formula; space group; case; method; remark; result
LiYF4; I41/a; (001) surface, 8.0 Å film; hybrid DFT (HSE06); -; surface formation energy 0.68 J/m2
tetragonal Si9C; I-4; neutral hydrogen interstitial defect, 30-atom cell, Si-rich; mBEEF; doubtful: it includes the strain energy of another functional's geometry; defect formation energy 1.83 eV